At the GGA-PBEsol level, rock-salt GaN doped with 4.17 at.% In (cation basis) (stress-free, Ga46In2N48 SQS supercell, one configuration) (remark: the same calculation in r2SCAN+rVV10 missed its lab check) shows a total energy difference with respect to the wurtzite phase of 847.7 meV per formula unit.

According to r2SCAN+rVV10, a free-standing (011) slab of polar orthorhombic (Pca21) Hf0.5Zr0.5O2 with 8 cation layers (c as the polar axis, Hf and Zr alternating plane by plane, 37 Å² slab cell with 1 × (F replacing O on its negative face plus F⁻ added on its positive face)) (remark: not checked against measurements; the k-mesh can miss a band edge) has an IE (positive polar face) of 8.28 eV, an ionisation energy at the polarisation's negative face of 6.25 eV, a χ (P⁺ surface) of 4.16 eV, an electron affinity of the negative polar surface of 2.12 eV and a theoretical band gap (counting any surface states) of 4.12 eV.

At the GGA-PBEsol level, ZB GaN containing 50% scandium (cation basis) (stress-free, Ga24Sc24N48 SQS supercell, one configuration) (remark: not checked against measurements) shows a total energy difference with respect to the wurtzite phase of 92.6 meV per formula unit.

At the HSE06 band edges on the r2SCAN+rVV10 line-up level, (111)-oriented polar orthorhombic Hf0.5Zr0.5O2 (space group Pca2_1) between short-circuited (0001)-oriented ruthenium electrodes (6 cation planes thick, ordered alloy, hcp Ru strained to fit the film, abrupt single-domain model, polarization counted from cubic fluorite, with 1/2 O removed and 1/2 N added for each outermost cation at its top interface, polarized away from the top interface) (remark: this method missed its lab check) shows an electron Schottky barrier height with polarization pointing away from the interface of 2.09 eV, an electron barrier Φ_e at the interface with positive bound polarization charge of 2.47 eV, a hole injection barrier at the electrode from which the polarization points away of 3.66 eV and a p-type Schottky barrier with polarisation pointing towards the interface of 3.28 eV.

According to RPBE//rev-vdW-DF2, an adlayer of Cp on Al/Ni-terminated NiAl(110) (in-plane cell area 1.64 nm²) (remark: not checked against measurements; at best metastable in rev-vdW-DF2) has a mean energy of formation per adsorbate from CH4(g) and H2(g) at 4.9 per nm² of 7.90 eV.

At the HSE level, a Mn substitutional (Mn(Ge)) in Ge-I (lowest-energy configuration for each charge state) (remark: a charge isn't stable at this strain) shows a change in defect formation energy at +2% biaxial strain in the (001) plane, most favorable orientation, charge state 0 of -160 meV.

According to RPBE//rev-vdW-DF2, the SiH3CH3/W(110) adsorption system (remark: the same calculation in rev-vdW-DF2 missed its lab check on binding energies) has a harmonic-oscillator adsorption free energy at 10 Pa, 200 °C of -0.97 eV, a harmonic-oscillator adsorption free energy at 10 Pa, 300 °C of -0.72 eV and a harmonic-oscillator adsorption free energy at 10 Pa, 400 °C of -0.48 eV.

At the HSE level, Al-site Ta (Ta(Al)) in sapphire (Al2O3) (defect charge of +2) shows a radial distance R of the 3 nearest O atoms from Ta of 1.90 angstrom, a spring constant along the Ta–O axis for each of the 3 nearest O atoms of 19.0 eV/Å², a distance from Ta to each of its 4th through 6th closest O neighbors of 2.03 angstrom and a k_stretch(Ta–O) for the 4th–6th nearest O of 7.4 eV/Å².

At the RPBE//rev-vdW-DF2 level, the Langmuir–Hinshelwood step cyclo[C(C(C)(CH3))CHCHC(CH2)CHCH](a) + O(a) → cyclo[C(C(C)(CH2))CHCHC(CH2)CHCH](a) + OH(a) over Ru(0001) (remark: not checked against measurements) shows a Δ_rE for separately adsorbed species of 0.91 eV.

According to ωB97M-V/C-PCM//B3LYP-D4, Si(OH)3-H oxidation at the Si-H bond (oxidant: AcOOH, solvent: water) (3 more waters included explicitly, 1 mol dm⁻³ etchant, oxidation proceeds stepwise) (remark: this method missed its lab check; in ωB97M-V/SMD it lies below a neighboring minimum, so is no barrier from that side) has a G(TS1) − G(separated reactants) for Si–O bond formation with H transfer at 25 °C of 70.4 kJ/mol.

According to HSE06 (partly with r2SCAN force constants) + T-matrix and Boltzmann transport, interstitial Cu in zinc-blende AlAs (space group F-43m) (charge +1, no free-carrier scattering) (remark: the same calculation in r2SCAN missed its lab check on dopants that give free carriers; the defect's scattering is probably a little low) has a 300 K lattice thermal conductivity at a defect density of 1E17 cm-3 of 99.6 W/m-K, a 300 K lattice thermal conductivity at a defect density of 1E18 cm-3 of 95.3 W/m-K, a κ_L at 300 K with 1 × 10¹⁹ defects/cm³ of 73.7 W/m-K, a lattice thermal conductivity at 300 K for a defect concentration of 1 × 10²⁰ cm⁻³ of 34.1 W/m-K and a 300 K lattice thermal conductivity at a defect density of 1E21 cm-3 of 13.1 W/m-K.

According to r²SCAN, an O atom (bonded to 1 In, 1 Ga and 1 Zn; 3.40 Å from the defect) at interstitial H (charge -1; as H on metal; nearest metals Zn at 1.7 Å, Ga at 1.8 Å, Ga at 3.0 Å, Zn at 3.3 Å and Ga at 3.3 Å) in a-InGaZnO4 cooled at a rate of 3 × 10¹² K/s (remark: not checked against measurements; a learned potential made the glass; usually not the lowest form at this charge; includes a lasting rearrangement of the glass; without the cell's charged background, about 0.2 eV higher per unit of positive charge; with the core hole its sign may differ) has an initial-state O 1s binding energy relative to the average for oxygen in the defect-free film of 0.21 eV and an initial-state O 1s core-level binding energy shift relative to the same atom in the defect-free structure of 0.06 eV.

According to vdW-DF2, adsorbed F atom on the bare (110) surface of IrO2 (θ = 0.83 nm⁻²) (remark: the thin slab distorts) has a length of the shortest adsorbate-to-surface F-Ir bond of 1.95 angstrom.

At the DFT-LDA level, B-doped wurtzite GaN with B on 12.5% of cation sites (zero pressure, one Ga42B6N48 SQS, single-domain state) (remark: not checked against measurements) shows a stiffness matrix element C11 of 396 GPa, a stiffness matrix element C12 of 144 GPa, a stiffness matrix element C13 of 108 GPa, a stiffness matrix element C33 of 433 GPa and a stiffness matrix element C44 of 107 GPa.

At the r2SCAN-D4//PBE0-D3(BJ) level, the gas-phase reaction LaCl3(AsH3) → LaCl3 + AsH3 (remark: not checked against measurements) shows a DH_298 (bond dissociation enthalpy) of 50.7 kJ/mol.

At the ωB97M-V//ωB97X-D3(BJ) level, loss of a neutral Br atom from gaseous GaBr⁻ to give Ga⁻ (remark: not checked against measurements; an atom's spin-orbit lowering may be too small) shows a dissociation energy D_0 of 4.19 eV.